Simulation summary

Task: estimate the r²SCAN on r²SCAN+rVV10 geometries result for an unsupported 6-cation-layer ZrO2 (001) slab cleaved from the monoclinic P21/c phase (2×1 lateral cell (54 Å²), no adsorbates, 1 substitutional La at Zr sites and 1 H_i, dopants in the subsurface cation layer) (remark: not checked against measurements).
Answer: dissolution energy of hexagonal La2O3 together with H2O (displaced host cations form monoclinic ZrO2) -0.636 eV per La and vacuum-level offset of the doped film minus that of the undoped film (dopant-side face relative to the opposite face) -0.31 eV

Q: What does LDA on r²SCAN+rVV10 geometries give for an unsupported 6-cation-layer Hf0.5Zr0.5O2 (111) slab cleaved from the monoclinic P21/c phase (Hf and Zr in alternate planes, bare, doped with 1 La for Hf and 1 interstitial H per 49 Å² cell, dopants in the middle layers) (remark: not checked against measurements)?
A: The dissolution energy of hexagonal La2O3 together with H2O (displaced host cations form monoclinic HfO2) is 0.488 eV per La and the magnitude of the dopant-induced change in the vacuum potential step across the slab is 0.05 eV.